Simulation summary

Formula & Space group & Functional & Result \\
\hline
orthorhombic Ti$_{3}$MoPd$_{2}$ intermetallic & Cmmm & r2SCAN & resistivity–mean free path product along the worst axis 14.2 ×10⁻¹⁶ Ω m² \\
BaLaMg10 & Pmmm & r2SCAN & bulk modulus 33 GPa \\